Simulation summary

We ran HISS on a Si dangling bond (backed by three O) near the interface of SiO2 on Si(001) under 1.5% biaxial compression (3.6 Å into the amorphous SiO2 from interface 2, total charge 0, reaction: Si• + H2 → Si-H + H) (remark: one path at one site in one model; an end point may not be fully relaxed; the same calculation in HSE06 missed its lab check) and found that its forward barrier is 0.48 eV, its reverse barrier is 0.26 eV and its reaction energy (final less initial state) is 0.22 eV.
When a threefold-coordinated Si atom with one dangling bond and three O neighbours, near the interface between SiO2 and Si0.75Ge0.25(110) strained to the Si lattice (4.3 Å into the amorphous SiO2 from interface 2, total charge 0, reaction: Si-H + NH3 → Si-NH2 + H2) is calculated with r²SCAN+rVV10 (remark: one path at one site in one model; an end point may not be fully relaxed; may include a change elsewhere in the stack; more than one step, with one saddle converged; the path dips below its start; the reactants have a lower arrangement; not checked against measurements), the forward barrier is 0.95 eV.
When an As dangling bond (backed by two Ga) near the interface of Al2O3 on As-terminated GaAs(001) (0.7 Å into the GaAs from interface 1, the upper As-terminated (001) face of GaAs against Al2O3, total charge 0, reaction: among the atoms of As-H + HF, a step that breaks As-H and F-H and forms As-As and H-H) is calculated with hybrid DFT (HSE06) (remark: one path at one site in one model; a more direct path may be much lower; the start was held apart, and is no minimum; a doubtful saddle; no saddle lies above both ends; not checked against measurements), the forward barrier is 0.00 eV.
When an N vacancy near the interface of SiO2 on GaN(1-100) (6.2 Å into the GaN from interface 1, total charge +1, reaction: the N vacancy + H2 → 2 H on its cations) is calculated with HISS (remark: one path at one site in one model; the start is hardly a minimum; not checked against measurements), the forward barrier is 0.04 eV and the reaction energy (final less initial state) is -2.11 eV.
When a Si dangling bond (backed by two Si and one O) near the interface of HfSiO4 on Si(001) (0.7 Å into the Si from interface 1, the upper (001) face of Si against HfSiO4, total charge +1, reaction: Si-H + H on an anion → bare Si + H2) is calculated with hybrid DFT (HSE06) (remark: one path at one site in one model; the reactants have a lower arrangement; this method missed its lab check), the forward barrier is 0.65 eV and the reaction energy (final less initial state) is 0.55 eV.
When a Si dangling bond (backed by three C) near the interface of nitrided SiO2 on the polar faces of 4H-SiC (0.7 Å into the 4H-SiC from interface 1, the Si face, (0001), of 4H-SiC against nitrided SiO2, total charge 0, reaction: Si-H + NH3 → Si-NH2 + H2) is calculated with hybrid DFT (HSE06) (remark: one path at one site in one model; an end point may not be fully relaxed; the path dips below its start; not checked against measurements), the forward barrier is 0.55 eV and the reaction energy (final less initial state) is 0.34 eV.
When an unsaturated bond on a C atom bonded to three Si atoms, close to the interface of Al2O3 on 4H-SiC(0001) (0.9 Å into the 4H-SiC from interface 2, the C face, (000-1), of 4H-SiC against Al2O3, total charge 0, reaction: C-H → bare C + H on a nearby anion) is calculated with DFT (r2SCAN) (remark: one path at one site in one model; a higher saddle may be missing; the same calculation in HSE06 missed its lab check), the forward barrier is 3.90 eV and the reverse barrier is 0.85 eV.